amorphous In-Ga-Zn oxide (In:Ga:Zn = 1:1:4), Zn atom (bonded to 4 O; 2.60 Å from the defect) at interstitial H (charge -1; as a hydroxyl; nearest metals Zn at 2.3 Å, Zn at 2.5 Å, Zn at 2.5 Å, Zn at 2.6 Å and Ga at 2.9 Å)
functional: r2SCAN meta-GGA
remark: such values missed their lab check; a learned potential made the glass; it may ionize in a larger cell; metals trap two of the electrons, and in HSE06 such forms are almost never as stable as charge +1; includes a lasting rearrangement of the glass
zinc-67 quadrupolar coupling C_Q: -16.3 MHz
EFG tensor asymmetry: 0.38